Compound; Space group; System; Functional; Remark; Result
Co; P63/mmc; step along [1-210] (that of faces tilted towards (10-10)) on the (10-11) surface, unreconstructed, terrace ending in a close pair of planes, one layer high, from the vicinal (30-32) surface with terraces 12.5 Å wide, second lowest-energy edge termination in PBEsol, whose least coordinated atom is Co with 6 neighbours; LDA on rescaled PBEsol geometries; "the same calculation in r2SCAN+rVV10 missed its lab check; depends on the convention for the terraces' area, here their perpendicular projection"; "ledge formation energy per edge repeat unit 548 meV; step energy per unit length 225.6 meV/Å"
nickel (Ni); Fm-3m; type A step (close-packed edge, {100}-type riser) between (111) terraces, unreconstructed, one layer high, from the vicinal (557) surface with terraces 12.0 Å wide; r2SCAN+rVV10 on rescaled PBEsol geometries; this method missed its lab check; "ledge formation energy per edge repeat unit 471 meV; step energy per unit length 191.9 meV/Å"
rhodium (Rh); Fm-3m; [001] step on the (110) surface, unreconstructed, one layer high, from the vicinal (650) surface with terraces 14.7 Å wide; r2SCAN+rVV10 on rescaled PBEsol geometries; "this method missed its lab check; not converged with the slab's thickness or the k-mesh; run without spin, though a magnetic state lies lower"; "ledge formation energy per edge repeat unit 296 meV; step energy per unit length 77.9 meV/Å"
titanium nitride (TiN); Fm-3m; open step along [11-2] on the Ti-terminated (111) surface, unreconstructed, one layer high, from the vicinal (375) surface with terraces 7.4 Å wide, lowest-energy edge termination in PBEsol at midway chemical potentials, whose least coordinated atom is Ti with 3 neighbours, with 1 more N atom per period than the crystal and its terraces would have; RPBE on rescaled PBEsol geometries; "the same calculation in r2SCAN+rVV10 missed its lab check; the unreconstructed terrace may be unstable against steps"; "step formation energy per period at chemical potentials midway between the elemental limits -968 meV; ledge energy per unit length at the centre of the chemical potential window set by the pure elements -184.6 meV/Å; step formation energy per period in the Ti-rich limit (μ_Ti of pure Ti) 567 meV; step formation energy per period in the N-rich limit (μ_N of pure N) -2502 meV"